We ran r2SCAN with semicore states on an In atom (bonded to 6 O at 2.09 to 2.41 Å) in reduced-density amorphous InGaZnO₄ (ρ = 5.53 g cm⁻³) (defect-free, quenched sample 2) (remark: such values missed their lab check, which had only other elements; a learned potential made the glass) and found that its ¹¹⁵In C_Q is 63 MHz.